Computed values

Crystal & Symmetry & Case & Method & Remark & Result \\
\hline
RhAl & P6̄m2 & - & revPBE & - & N(E) within ~0.2 eV of E_F 0.720 states/eV per atom; average electron speed at the Fermi level 4.927 10⁵ m/s \\
PbSiCSn & P3m1 & - & DFT (r2SCAN) & - & V/N 20.9 Å^3/atom \\
PbGeSi4N8 & R3m & - & PET-MAD-S 1.6 (machine-learned potential) & without LO-TO splitting & highest-frequency Γ mode without LO–TO splitting 894 cm-1 \\
NbVN₂ & P3m1 & uniaxial [11̄00] strain of +2% & vdW-DF-cx & - & average electron speed at the Fermi level 2.684 10⁵ m/s \\
GaSbN₂ & P3m1 & pressure: 0.5 GPa & PW91 & - & theoretical E_g (direct) 0.651 eV \\
ZnCdO2 & P4/mmm & +1.2% biaxial strain in the (100) plane & MACE-MPA-0 (machine-learned potential) & - & lowest q = 0 optical phonon frequency ν_opt (minus sign if imaginary) -120.0 cm-1 \\
AlAg & C2/m & - & DFT (PBEsol) & - & crystallographic density D_x 6.576 g/cm3; mean NN distance 2.611 Å; cell parameter a 12.79 Å; cell length b 4.321 Å; unit-cell parameter c 7.424 Å; ∠(a, c) of the conventional cell 123.9 degrees \\
In₅GaSb₆ & Pm & - & PET-OMat-S (machine-learned potential) & - & lowest q = 0 optical phonon frequency ν_opt (minus sign if imaginary) 25.37 cm-1 \\